Computed values

Task: estimate the r2SCAN+rVV10 result for the reaction O-H* + GaMe3 → O-GaMe2* + CH4 (first ligand exchange) on hydroxylated bixbyite In2O3(111), with 3.4 bridging OH per nm² (1.78 nm² cell).
Answer: length of the new Ga-O bond in the product 1.99 Å